DFT results

B on C's site next to a vacancy of C in C (Fd-3m) (net spin 1 μB at charge -2 and 0 μB at charge -3) was studied in DD-r2SCAN (remark: the pair isn't bound at some charges; an unsure charge correction), where its mass-weighted displacement ΔQ between the charge states (-2/-3) equals 0.63 amu^½ Å and its largest displacement of an atom between the charge states (-2/-3) equals 0.13 Å.

A boron dopant on a silicon site next to a silicon-on-nitrogen antisite in beta-silicon nitride (P63/m) (N site with 3 Si ligands, mean bond length 1.73 Å, net spin moment 1 μB when the charge is +1 and 0 μB when it is 0) was studied in HSE06 (remark: the same atoms are lower as another defect), where its mass-weighted displacement ΔQ between the charge states (+1/0) equals 1.08 amu^½ Å and its largest displacement of an atom between the charge states (+1/0) equals 0.18 Å.

Within DD-r2SCAN, a fluorine dopant on a nitrogen site next to a sulfur dopant on a nitrogen site in α-gallium nitride (spin state with total moment 1 μB for defect charge +2 and 0 μB for defect charge +1) (remark: one charge is never the lowest (negative U); the pair isn't bound at some charges) is found to have a mass-weighted displacement ΔQ between the charge states (+2/+1) of 3.64 amu^½ Å and a largest displacement of an atom between the charge states (+2/+1) of 0.46 Å.

Within HSE06, an aluminum dopant on a silicon site next to fluorine at an interstitial site in 4H-silicon carbide (at the h site of Si, total magnetic moment 0 μ_B for q = 0 and 1 μ_B for q = -1, metastable configuration for q = 0) (remark: one charge is never the lowest (negative U)) is found to have a mass-weighted displacement ΔQ between the charge states (0/-1) of 7.28 amu^½ Å and a largest displacement of an atom between the charge states (0/-1) of 1.51 Å.